Computed values

HISS gives BaSrTe2O6 [R-3] a single-crystal elastic constant C13 of 29.20 GPa, a single-crystal elastic constant C33 of 57.37 GPa, a single-crystal elastic constant C44 of 16.33 GPa, a Poisson's ratio from the Hill-averaged bulk and shear moduli of 0.300, a polycrystalline longitudinal sound velocity of 4.016 km/s and a polycrystalline shear wave velocity of 2.145 km/s. DFT (LDA) gives FrYTe2 [P63/mmc] a single-crystal elastic constant C13 of 23.07 GPa, a single-crystal elastic constant C33 of 64.93 GPa, a single-crystal elastic constant C44 of 22.67 GPa, a Poisson's ratio from the Hill-averaged bulk and shear moduli of 0.267, a polycrystalline longitudinal sound velocity of 3.000 km/s and a polycrystalline shear wave velocity of 1.692 km/s. DFT (PBEsol) predicts that Al7P2AsSb4 [R3m] has a single-crystal elastic constant C13 of 33.90 GPa, a single-crystal elastic constant C33 of 124.1 GPa, a single-crystal elastic constant C44 of 29.16 GPa, a Poisson's ratio from the Hill-averaged bulk and shear moduli of 0.272, an empirical Vickers hardness estimate of 5.045 GPa and a polycrystalline longitudinal sound velocity of 5.321 km/s. DFT (PBEsol) gives CuRh3 [I4/mmm] a single-crystal elastic constant C13 of 202.1 GPa, a single-crystal elastic constant C33 of 378.4 GPa, a single-crystal elastic constant C44 of 154.3 GPa, a Drude ħω_p (rms average over x, y and z) of 5.723 eV, a basal-plane Drude plasma energy ħω_p of 6.507 eV and an unscreened plasma frequency along c of 3.683 eV. DFT (PBEsol) predicts that YTi2TaO8 [I-4m2] has a single-crystal elastic constant C13 of 128.6 GPa, a single-crystal elastic constant C33 of 400.3 GPa, a single-crystal elastic constant C44 of 40.55 GPa, a Poisson's ratio from the Hill-averaged bulk and shear moduli of 0.357, a polycrystalline longitudinal sound velocity of 7.090 km/s and a polycrystalline shear wave velocity of 3.347 km/s. DFT (PBEsol) predicts that Gd3Te2Se [P-3m1] (remark: not the ground state) has a single-crystal elastic constant C13 of 55.08 GPa, a single-crystal elastic constant C33 of 87.20 GPa, a single-crystal elastic constant C44 of 61.01 GPa, a maximum spin magnetic moment on a single atom of 6.782 μB, a Poisson's ratio from the Hill-averaged bulk and shear moduli of 0.283 and a polycrystalline longitudinal sound velocity of 3.663 km/s. DFT (PBEsol) predicts that Mo2Al [I4/mmm] has a single-crystal elastic constant C13 of 147.3 GPa, a single-crystal elastic constant C33 of 285.2 GPa, a single-crystal elastic constant C44 of 83.83 GPa, a Drude ħω_p (rms average over x, y and z) of 4.786 eV, a basal-plane Drude plasma energy ħω_p of 4.582 eV and an unscreened plasma frequency along c of 5.169 eV. DFT (PBEsol) gives Li5HF4 [R-3m] a single-crystal elastic constant C13 of 23.30 GPa, a single-crystal elastic constant C33 of 141.6 GPa, a single-crystal elastic constant C44 of 44.22 GPa, a Poisson's ratio from the Hill-averaged bulk and shear moduli of 0.189, a polycrystalline longitudinal sound velocity of 7.489 km/s and a polycrystalline shear wave velocity of 4.637 km/s. DFT (PBEsol) predicts that Zr2AuAg [I4/mmm] has a single-crystal elastic constant C13 of 121.0 GPa, a single-crystal elastic constant C33 of 197.3 GPa, a single-crystal elastic constant C44 of 77.10 GPa, an unscreened plasma frequency along c of 5.975 eV, a ρ0 × λ (∥ c) of 8.648 10⁻¹⁶ Ω m² and a Poisson's ratio from the Hill-averaged bulk and shear moduli of 0.363. HSEsol gives HfPtO4 [I41md] a single-crystal elastic constant C13 of 218.8 GPa, a single-crystal elastic constant C33 of 449.4 GPa, a single-crystal elastic constant C44 of 102.0 GPa, a Poisson's ratio from the Hill-averaged bulk and shear moduli of 0.338, a polycrystalline longitudinal sound velocity of 6.062 km/s and a polycrystalline shear wave velocity of 2.998 km/s. DFT (LDA) gives La2AsSe [P4/mmm] a single-crystal elastic constant C13 of 20.77 GPa, a single-crystal elastic constant C33 of 206.6 GPa, a single-crystal elastic constant C44 of 27.66 GPa, a Poisson's ratio from the Hill-averaged bulk and shear moduli of 0.265, a polycrystalline longitudinal sound velocity of 4.658 km/s and a polycrystalline shear wave velocity of 2.635 km/s. DFT (PBEsol) predicts that NaLi2BiI6 [R3] has a single-crystal elastic constant C13 of 12.14 GPa, a single-crystal elastic constant C33 of 26.92 GPa, a single-crystal elastic constant C44 of 7.79 GPa, a Poisson's ratio from the Hill-averaged bulk and shear moduli of 0.310, a polycrystalline longitudinal sound velocity of 2.376 km/s and a polycrystalline shear wave velocity of 1.246 km/s. DFT (PBEsol) predicts that Pd3FeZn2 [P4/mmm] has a single-crystal elastic constant C13 of 153.8 GPa, a single-crystal elastic constant C33 of 212.5 GPa, a single-crystal elastic constant C44 of 101.8 GPa, a maximum spin magnetic moment on a single atom of 3.055 μB, a Poisson's ratio from the Hill-averaged bulk and shear moduli of 0.324 and a polycrystalline longitudinal sound velocity of 5.100 km/s. DFT (LDA) predicts that WRh [P4/mmm] has a single-crystal elastic constant C13 of 232.1 GPa, a single-crystal elastic constant C33 of 567.7 GPa, a single-crystal elastic constant C44 of 219.3 GPa, a Poisson's ratio from the Hill-averaged bulk and shear moduli of 0.279, a polycrystalline longitudinal sound velocity of 5.915 km/s and a polycrystalline shear wave velocity of 3.277 km/s. DFT (PBEsol) predicts that Hf2MoAg [P4/mmm] has a single-crystal elastic constant C13 of 110.2 GPa, a single-crystal elastic constant C33 of 164.6 GPa, a single-crystal elastic constant C44 of 57.44 GPa, a Drude ħω_p (rms average over x, y and z) of 4.856 eV, a basal-plane Drude plasma energy ħω_p of 4.718 eV and an unscreened plasma frequency along c of 5.120 eV. DFT (PBEsol) predicts that Ti2TaSb [P4/mmm] has a single-crystal elastic constant C13 of 88.78 GPa, a single-crystal elastic constant C33 of 289.2 GPa, a single-crystal elastic constant C44 of 86.57 GPa, a Poisson's ratio from the Hill-averaged bulk and shear moduli of 0.271, a polycrystalline longitudinal sound velocity of 5.205 km/s and a polycrystalline shear wave velocity of 2.916 km/s.